Simulation summary

tetragonal Ti₅WCo₄ (110) surface (#123), 6.4 Å thin film by HISS (remark: doubtful: it includes the strain energy of another functional's geometry) => surface energy σ 2.32 J/m²
tetragonal Ta₄Nb₅ (100) surface (#139), 9.8 Å thin film by GGA-PBEsol => surface energy σ 2.70 J/m²
orthorhombic Ca₂BN₂F (001) surface (#62), 9.9 Å thin film by PET-MAD-S 1.6 (machine-learned potential) => surface energy σ 0.88 J/m²
tetragonal Rh₄Al (110) surface (#87), 4.2 Å thin film by PET-OMAD-S (machine-learned potential) => surface energy σ 2.71 J/m²